Calculated properties

Crystal  Space group  Functional  Average QTAIM atomic volume of Sr [Å^3]  Average QTAIM atomic volume of Ni [Å^3]  Average QTAIM atomic volume of Ir [Å^3]  Average QTAIM atomic volume of As [Å^3]
SrNiIrAs2  I-4m2, tetragonal  r²SCAN  18.8  12.8  21.3  22.1